Calculated properties

Within DFT (r2SCAN), rhombohedral InZnAg2Sc4 [R-3m] is found to have a C_abs/V of a small sphere in water (400–700 nm) of 21 μm²/μm³ and a C_abs/V of a small sphere in water (700–1350 nm) of 9.8 μm²/μm³.

Within r2SCAN+rVV10, cubic AgCa2Sb [Fm-3m] is found to have a C_abs/V of a small sphere in water (400–700 nm) of 17 μm²/μm³ and a C_abs/V of a small sphere in water (700–1350 nm) of 9.3 μm²/μm³.

tetragonal Pd3RhLa2P4 [P-4m2] was studied in DFT (r2SCAN), where its C_abs/V of a small sphere in water (400–700 nm) equals 17 μm²/μm³ and its C_abs/V of a small sphere in water (700–1350 nm) equals 7.8 μm²/μm³.

Within DFT (r2SCAN), rhombohedral Zr3N2 [R-3m] is found to have a C_abs/V of a small sphere in water (400–700 nm) of 22 μm²/μm³ and a C_abs/V of a small sphere in water (700–1350 nm) of 4.8 μm²/μm³.